Simulation summary

crystal	space group	functional	result
SnNi12Ti3	P4/mmm, #123	DFT-r2SCAN	field gradient Vzz (Sn) 2.64 ×10²¹ V/m²; field gradient's asymmetry (Sn) 0.00
C15H16AgN3O3S	P-1, #2	r²SCAN+rVV10	nearest neighbours (N–H) 1.02 Å; nearest neighbours (C–H) 1.08 Å; nearest neighbours (C–O) 1.22 Å; nearest neighbours (C–N) 1.34 Å; nearest neighbours (C–C) 1.38 Å; nearest neighbours (C–S) 1.76 Å
Ga6Ru	Cmcm, #63	DFT-r2SCAN	volume 16 Å³ per atom
TiHf2C2	Pmmn, #59	DFT-r2SCAN	sizes of spin moments (with spin-orbit coupling, Ti) 0.27 μB
Zn3Ca3Si	C2/m, #12	DFT-r2SCAN	interband ε2 (3 eV) 12; interband ε2 (5 eV) 4.2
La4Ni3Ga	Pmm2	DFT-r2SCAN	width of hyperbolic range 0.00 eV; mean interband ε2 from 800 to 2500 nm 42
Ruddlesden–Popper Sr3Ti2O7	I4/mmm	r²SCAN shifted to the HSE06 gap	onset of direct absorption at 1 per μm 3.80 eV; computed onset above band gap 0.36 eV; onset of direct absorption at 10 per μm 4.43 eV; direct absorption at 589 nm 0.00 per μm; efficiency of an ideal solar cell 0.5 μm thick by direct absorption 0.2 %
Hf6CO	C2/m, #12	DFT-r2SCAN	nearest neighbours (Hf–C) 2.23 Å; nearest neighbours (Hf–O) 2.25 Å
Fe2CuGa	P4/mmm	DFT-r2SCAN	plasma frequency 6.03 eV; rms Fermi velocity 6.26 ×10⁵ m/s; resistivity times mean free path 10.1 ×10⁻¹⁶ Ω m²; lowest plasma frequency 5.81 eV; highest plasma frequency 6.45 eV; resistivity times mean free path along best axis 9.93 ×10⁻¹⁶ Ω m²
Tl6Hg3Se2S	C2/m, #12	r²SCAN+rVV10	volume 30 Å³ per atom
Ba3P2Se4O4	P-1, #2	DFT-r2SCAN	electrons per atom (filled shells, Ba 5p) 6.0; band centre from the valence band top (filled shells, Ba 5p) -12.09 eV; electrons per atom (filled shells, P 3p) 1.6; band centre from the valence band top (filled shells, P 3p) -5.03 eV; electrons per atom (filled shells, O 2p) 5.1; band centre from the valence band top (filled shells, O 2p) -3.64 eV
Ga3Ag8	C2/m, #12	DFT-r2SCAN	plasma frequency 6.74 eV; rms Fermi velocity 10.6 ×10⁵ m/s; resistivity times mean free path 12.0 ×10⁻¹⁶ Ω m²; lowest plasma frequency 6.21 eV; highest plasma frequency 7.36 eV; resistivity times mean free path along best axis 9.98 ×10⁻¹⁶ Ω m²